{"compound": "Nd-doped, O-deficient tetragonal HfO2 (P42/nmc) with Nd on 6.25% of cation sites and compensating vacancies on 1.56% of O sites", "system": "epitaxially strained to the (111) plane of the polar phase at 0% biaxial strain, in its own lowest-energy orientation, single Hf30Nd2O63 SQS", "method": "r²SCAN+rVV10", "remark": "the tetragonal cell is distorted, and is tetragonal only on average", "mean Born effective charge of Nd [e]": 4.12, "mean Born effective charge of Hf [e]": 5.21, "mean Born effective charge of O [e]": -2.61}
{"compound": "Nd-doped m-ZrO2 (P21/c), 12.5 cat% Nd, with 3.12% compensating O vacancies", "system": "σ = 0, single SQS configuration, Zr28Nd4O62", "method": "r²SCAN+rVV10", "mean Born effective charge of Nd [e]": 4.14, "mean Born effective charge of Zr [e]": 5.24, "mean Born effective charge of O [e]": -2.64}
{"compound": "Nd-doped, O-deficient tetragonal HfO2 (P42/nmc) with Nd on 18.8% of cation sites and compensating vacancies on 4.69% of O sites", "system": "σ = 0, single SQS configuration, Hf26Nd6O61", "method": "r²SCAN+rVV10", "remark": "the tetragonal cell is distorted, and is tetragonal only on average; nearer to cubic than to tetragonal", "mean Born effective charge of Nd [e]": 4.12, "mean Born effective charge of Hf [e]": 5.21, "mean Born effective charge of O [e]": -2.63}
{"compound": "Nd-doped m-ZrO2 (P21/c), 6.25 cat% Nd, with 1.56% compensating O vacancies", "system": "σ = 0, single SQS configuration, Zr30Nd2O63", "method": "r²SCAN+rVV10", "mean Born effective charge of Nd [e]": 4.16, "mean Born effective charge of Zr [e]": 5.28, "mean Born effective charge of O [e]": -2.64}